DFT results

| formula | space group | case | method | remark | result |
|---|---|---|---|---|---|
| Mg2SSe | P3m1 | periodic 2/2 multilayer | PET-OMAD-S (machine-learned potential) | - | κl,avg (300 K) 8.372 W/m-K; 300 K lattice thermal conductivity (LTC) transverse to the c axis 10.13 W/m-K; κL along the c axis at 300 K 4.849 W/m-K; directionally averaged lattice thermal conductivity at 300 K without isotope scattering 8.679 W/m-K |
| OSe2VY | C2/m | - | MACE-MPA-0 (machine-learned potential) | - | atomic volume 18.9 Å3/atom |
| BeSe2Zn | P-4m2 | - | r2SCAN | - | excess enthalpy over a mechanical mixture of F-43m ZnSe and F-43m BeSe 26.28 meV atom⁻¹ |
| Al3N7Y4 | R3m | - | HSE06 | - | theoretical minimum direct band gap 1.962 eV; hole conductivity effective mass (directional harmonic mean) 0.461 m0 |
| Cd4MgO5 | I-4 | -2.25% [001] uniaxial strain | HSE06 | - | lowest optical phonon frequency at Γ (imaginary shown as negative) 87.60 1/cm |
| LaHg3Al | I4mm | -1% biaxial strain in the (001) plane | r2SCAN | - | length of lattice vector a 4.586 Å; c 11.38 Å; ρ 10.66 g/cm³; average nearest-neighbor distance 2.770 Å; minimum first-shell distance around La 3.451 Å; maximum first-shell La–neighbour separation r_max 3.755 Å |
| Ag2CdSiSe2Te2 | Fmm2 | - | PBEsol | - | atomic volume 27.7 Å3/atom |
| InS | Pnnm | under biaxial strain of -3% in the (010) plane | r2SCAN | - | lowest optical phonon frequency at Γ (imaginary shown as negative) 42.74 1/cm; mean electronic dielectric constant ε∞ 8.369; static refractive index n(0) averaged over directions 2.893 |
| AlInN3Sc | P2/m | - | MACE-MPA-0 (machine-learned potential) | without LO-TO splitting | highest optical phonon frequency at Γ 617 1/cm |
| BaLu2Se3 | P-3m1 | - | r2SCAN | - | lowest optical phonon frequency at Γ (imaginary shown as negative) 68.36 1/cm |
| AuGaTe2 | I-42d | - | PET-MAD-S 1.6 (machine-learned potential) | - | atomic volume 30.0 Å3/atom |
| AsHSrZn | P3m1 | - | revTPSS | - | atomic volume 18.1 Å3/atom |